| Compound | Space group | System | observed | Method | Remark | Result |
|---|---|---|---|---|---|---|
| IrGe | Pnma | (001) surface, 12.5 Å film | - | r2SCAN meta-GGA | - | work function Φ 4.70 eV |
| monoclinic Ge2Si3(110) slab | C2/m, no. 12 | 7.7-Å-thick slab passivated with hydrogen | - | PW91 | - | electron affinity χ 3.39 eV |
| monoclinic O2Zr(010) slab | - | 5.2 Å thick | - | r2SCAN meta-GGA | - | ionization potential 3.97 eV |
| cubic calcium fluoride (CaF2) | Fm-3m, no. 225 | (111) slab, 12.5 Å thick | - | GGA-PBEsol | - | average nearest-neighbour interatomic distance 2.341 angstrom; film thickness measured between the outermost atomic centers 10.99 angstrom; minimum interatomic distance 2.335 angstrom |
| monoclinic GeO4Si(001) slab | P21/c, no. 14 | 9.4 Å thick | - | PBE0@PBE | - | electron affinity χ 3.84 eV |
| orthorhombic BrIIn2(010) slab | Amm2, no. 38 | 7.0 Å thick | - | GGA-PBEsol | - | electron affinity χ 3.71 eV |
| monoclinic Al2B2N3P | Cm, no. 8 | - | - | GGA-PBEsol | - | formation energy from the elements -0.69 eV/atom |
| MgGeO3 | C2/m | - | MgGeO3 (ilmenite structure, R-3): longitudinal speed of sound 7.97 km/s (polycrystal), transverse speed of sound 4.21 km/s (polycrystal) | MACE-MPA-0+D3(BJ) (machine-learned potential) | - | GH 44.83 GPa; Hill Young's modulus EH 121.7 GPa; Poisson's ratio νH in the Hill approximation 0.357; polycrystalline longitudinal sound velocity 6.543 km/s; speed of sound (shear waves, polycrystal) 3.083 km/s; Debye temperature from elastic constants 476.3 K |
| trigonal CdPb2S2Se | P3m1, no. 156 | Ga(Cd) defect, site fraction 1/4 | - | SevenNet-0 (machine-learned potential) | - | energy of substitution 0.34 eV |
| tetragonal barium zirconium oxide (BaZrO3) | I4/mcm, no. 140 | F(O) defect (site 1 of 2), site fraction 1/18 | - | GGA-PBEsol | - | unit-cell parameter a 5.926 angstrom; cell length c 8.429 angstrom; mean dopant–neighbour distance over the 2 closest atoms 2.246 angstrom; change in average atomic volume 0.611 % |
| rhombohedral Al2AsP(11-20) slab | R3m, no. 160 | 9.9 Å thick | - | PBE0@PBE | - | ionization potential 6.28 eV |
| monoclinic Mn4O3S5 | Pm, no. 6 | - | - | PET-OMat-S (machine-learned potential) | not the ground state | Debye temperature from elastic constants 318.5 K |